Calculations on the gas-phase ligand exchange Pt(acac)2 + BCl3 → Pt(acac)Cl + BCl2OC(CH3)(CHC(CH3)(O)) (acac: acetylacetonate) with ωB97X-D3(BJ) yield a transition-state entropy at 298 K and 1 bar (relative to the separated reactants, singlet path, step 2 of 2) of -166.4 J/(mol K) and a zero-point contribution to the transition-state enthalpy (relative to the separated reactants, singlet path, step 2 of 2) of 2.6 kJ/mol.